First-principles data

DFT-PBEsol run on rhombohedral AgW6 (space group R-3, No. 148), (10-10) facet, slab thickness = 10.3 Å finished: surface energy per unit area = 2.90 J m⁻²
PET-OMat-S (machine-learned potential) run on orthorhombic NZr4 (space group Cmce, No. 64), (110) facet, slab thickness = 8.4 Å finished: surface energy per unit area = 1.89 J m⁻²
r2SCAN+rVV10+SOC run on rhombohedral F6InZn (space group R-3, No. 148), (11-20) facet, slab thickness = 5.3 Å (remark: doubtful: it includes the strain energy of another functional's geometry) finished: surface energy per unit area = 0.60 J m⁻²
DFT-PBEsol run on orthorhombic AlAsInP (space group Pmn21, No. 31), (100) facet, slab thickness = 10.2 Å finished: surface energy per unit area = 0.74 J m⁻²
DFT-r2SCAN run on tetragonal HfZn3Zr2 (space group P4/mmm, No. 123), (101) facet, slab thickness = 12.4 Å finished: surface energy per unit area = 2.05 J m⁻²
MACE-MPA-0 (machine-learned potential) run on cubic I6Rb2Ru (space group Fm-3m, No. 225), (111) facet, slab thickness = 12.7 Å finished: surface energy per unit area = 0.04 J m⁻²
DFT (LDA) run on orthorhombic AlIn2NP2 (space group Imm2, No. 44), (010) facet, slab thickness = 9.8 Å (remark: doubtful: it includes the strain energy of another functional's geometry) finished: surface energy per unit area = 0.94 J m⁻²
DFT-r2SCAN run on orthorhombic Ag2GeS2Se (space group Cmc21, No. 36), (100) facet, slab thickness = 5.9 Å finished: surface energy per unit area = 0.21 J m⁻²